We ran HISS on a nearest-neighbor N_{i}–Ge_{Si} pair in diamond cubic Si (Fd-3m, No. 227) (net spin 0 μB at charge +1 and 1 μB at charge 0) and found that its ΔQ (+1/0) is 1.94 amu^½ Å and its maximum atomic displacement between charge states +1 and 0 is 0.34 Å. We ran DD-r2SCAN on interstitial Fe in α-Al2O3 (R-3c) (net spin 3 μB at charge +1 and 2 μB at charge 0) and found that its ΔQ (+1/0) is 1.18 amu^½ Å and its maximum atomic displacement between charge states +1 and 0 is 0.08 Å.